DFT results

An O atom (in O2S; bonded to S) of reacted SO2 (inserted into a surface Si-O bond) on amorphous SiO₂ with 4.1 OH groups/nm² (adsorption density 0.69 nm⁻²) was studied in PBEsol ΔSCF on r2SCAN+rVV10 geometries (remark: its lab check passed, but had no case like this; one small patch, and a learned potential made the glass; the surface is metastable, as it has a lower form; other products may be lower), where its core-level O 1s binding energy (from the vacuum level of the adsorbate-free surface, calibrated to one measured line) equals 538.21 eV and its core-level O 1s binding-energy shift (relative to the substrate's own line) equals 0.05 eV.